ordered Mg0.75Zn0.25O [#123], (110) surface, 6.4 Å slab; HSE; ionization energy 5.93 eV